RPBE//rev-vdW-DF2 predicts that the NO* → N* + O* elementary step on the (110) facet of ZrAl₃ in the D0₂₃ structure (Al termination) (remark: not checked against measurements) has a reaction energy with each species adsorbed separately of -3.39 eV.

RPBE//r2SCAN+rVV10 gives the reaction O-WF5* + glycol → O-WF4(OCH2CH2OH)* + HF (co-reactant's ligand exchange; following O-H* + WF6 → O-WF5* + HF; the grafted W is bonded to one O of the surface) on α-cristobalite SiO2(101) with 4.9 single silanols per nm² (1.63 nm² cell) (remark: r2SCAN+rVV10 missed its lab check on barriers) an Ea (from the adsorbed state) of 1.52 eV, a saddle-point energy relative to the reactant asymptote of 1.09 eV and a reverse barrier from the adsorbed products of 1.30 eV.